Simulation summary

HSE06 (partly with r2SCAN force constants) + T-matrix and Boltzmann transport gives Li$_{\mathrm{i}}$ in ZnO (zinc oxide) (direction-averaged, q = +1, n$_{def}$ = 1e20 cm⁻³, carrier-phonon scattering not included) (remark: the same calculation in r2SCAN missed its lab check on dopants that give free carriers; the defect's scattering is probably a little low) a lattice thermal conductivity at 300 K (with only the defect's force-constant change, as if it had no mass) of 43.0 W/(m K). PBEsol on HSE06 geometries predicts that Fe$_{\mathrm{Ti}}$ in anatase (TiO$_{2}$) (charge +2, spin 2, about Cs symmetry, nucleus: Ti with 6 O at 1.89 to 2.03 Å, 3.02 Å from the atom with the most spin) (remark: hardly checked against measurements for such a metal; a lower, rearranged state exists) has an isotropic ⁴⁷Ti hyperfine coupling a of -1.20 MHz and an axial ⁴⁷Ti hyperfine coupling b (A∥ = a + 2b) of -0.24 MHz. LAK on r2SCAN geometries gives an O atom (bonded to 1 In, 1 Ga and 2 Zn; 3.61 Å from the defect) at interstitial H (charge -1; as a hydroxyl; nearest metals Ga at 2.5 Å, Ga at 2.7 Å, In at 2.7 Å, Ga at 3.3 Å and Zn at 3.3 Å) in amorphous InGaZnO4 of low density (5.24 g/cm³) (remark: such values missed their lab check; a learned potential made the glass; metals trap two of the electrons, and in HSE06 such forms are almost never as stable as charge +1; includes a lasting rearrangement of the glass) a quadrupole coupling C_Q of ¹⁷O of 2.31 MHz. r2SCAN with HSE06 band edges gives Nb$_{\mathrm{Ge}}$ in GeSi$_{3}$ (space group P-4m2, tetragonal) (alloy with ordered site occupancies) (remark: a charge may not be stable; such peaks were too low in GaN; this method missed its lab check on levels) an emission peak if radiative (hole capture at charge -1) of 0.47 eV.